According to WC, monoclinic Cd2SnHg3Te6 (Cm, #8) has an electronic DOS in a window of about ±0.4 eV centered on the Fermi energy of 0.350 states/eV per atom. At the WC level, monoclinic TiMoTaC3 (C2, #5) shows an electronic DOS in a window of about ±0.4 eV centered on the Fermi energy of 0.398 states/eV per atom. According to mTASK, tetragonal Fe2Ni9Cu (P4/mmm, #123) has an electronic DOS in a window of about ±0.4 eV centered on the Fermi energy of 0.641 states/eV per atom, a spin polarisation near the Fermi level of -59.63 % and a largest local spin magnetic moment μ_spin of 3.290 μ_B. At the DFT (PBEsol) level, monoclinic ordered Ta8Al0.5Ga0.5 (C2/m, #12) (P = 2.5 GPa) shows an electronic DOS in a window of about ±0.4 eV centered on the Fermi energy of 0.932 states/eV per atom. At the DFT (PBEsol) level, tetragonal HfTa3Nb4 (I4/mmm, #139) shows an electronic DOS in a window of about ±0.4 eV centered on the Fermi energy of 1.437 states/eV per atom and a relative energy vs. P4/mmm ordering of 1.262 meV atom⁻¹. At the GAM level, Ta6HgAu (P4/mmm) shows an electronic DOS in a window of about ±0.4 eV centered on the Fermi energy of 0.798 states/eV per atom. According to hybrid DFT (HSE06), trigonal TaSn2PtS8 (P3m1, #156) (lattice parameters set to TaSn2PtSe8 values) has an electronic DOS in a window of about ±0.4 eV centered on the Fermi energy of 0.157 states/eV per atom. According to AM05, tetragonal Pt4NiAg (P4/mmm, #123) (FM) has an electronic DOS in a window of about ±0.4 eV centered on the Fermi energy of 1.265 states/eV per atom, a spin polarisation near the Fermi level of -17.62 % and a largest local spin magnetic moment μ_spin of 0.747 μ_B. According to DFT (PBEsol), rhombohedral Y2Zn17 (R-3m, #166) has an electronic DOS in a window of about ±0.4 eV centered on the Fermi energy of 0.239 states/eV per atom. According to r2SCAN+D3(BJ), tetragonal TaNbSe (P4mm, #99) (P4mm-type order, 27% pairs of dissimilar atoms) has an electronic DOS in a window of about ±0.4 eV centered on the Fermi energy of 0.545 states/eV per atom and a relative energy vs. the P4mm ordering with 54% heteroatomic pairs of 1.571 meV atom⁻¹. According to DFT (PBEsol), orthorhombic La2NiS4 (Fmmm, #69) has an electronic DOS in a window of about ±0.4 eV centered on the Fermi energy of 0.267 states/eV per atom, a GH of 40.76 GPa, a modulus of elasticity (Hill average) of 106.5 GPa, a highest Gamma-point phonon wavenumber of the calculated cell of 428.7 1/cm, a largest local spin magnetic moment μ_spin of 0.347 μ_B and a Hill-averaged Poisson ratio of 0.307. At the DFT (PBEsol) level, LaScNb2Si2 (Ima2) (remark: doubtful: it relaxed to a cell whose proportions differ from the given one's by over 8%) shows an electronic DOS in a window of about ±0.4 eV centered on the Fermi energy of 0.742 states/eV per atom.